formula & case & theory & remark & stable charge q for E$_V$ ≤ E$_F$ ≤ E$_C$ of Ge [e] \\
\hline
F-decorated Ge dangling-bond defect (two Ge-Ge back bonds, one Ge-O back bond) close to the Ge(001)-Al$_2$O$_3$ interface & 0.2 Å into the germanium from its lower (001) interface with Al$_2$O$_3$ (interface 2) & DFT-HSE06 & one site in one model; shallow levels aren't counted; a lower structure may be missing & 0.00 \\
•Ge≡Ge3 defect near the GeO$_2$/Ge(001) interface & 1.4 Å on the germanium side of interface no. 2 & DFT-r2SCAN & one site in one model; shallow levels aren't counted & -1 \\
•Ge≡Ge3 defect near the HfO$_2$/Ge(001) interface & 0.6 Å into the germanium from its lower (001) interface with HfO$_2$ (interface 2) & DFT-r2SCAN & one site in one model; shallow levels aren't counted & -1 \\
F-decorated Ge dangling-bond defect (two Ge-Ge back bonds, one Ge-O back bond) close to the Ge(001)-SiO$_2$ interface & 0.6 Å on the germanium side of interface no. 1 & HISS & one site in one model; shallow levels aren't counted; a lower structure may be missing & 0.00 \\